First-principles data

orthorhombic Hf1 Ni1 O4 Zn1 (Imma); r2SCAN+U; electron DOS effective mass: 0.38 mₑ; N_c at 300 K: 6e+18 cm^-3; energy separation to the next conduction band of the same spin: 0.42 eV; m_h*: 2.2 mₑ; valence band DOS mass: 6.3 mₑ; N_v at 300 K: 3.9e+20 cm^-3